Calculations on O on P's site next to Te on P's site in zinc-blende GaP (F-43m) (charge +1, spin 1/2, about C1 symmetry, nucleus: P with 4 Ga at 2.32 to 2.37 Å, 2.37 Å from the atom with the most spin) with r2SCAN on HSE06 geometries (remark: this charge is never the stable one; the isotropic part lacks core polarization) yield an A$_{iso}$(³¹P) of 87.1 MHz and a dipolar ³¹P hyperfine coupling T (A∥ = A$_{iso}$ + 2T) of 14.8 MHz.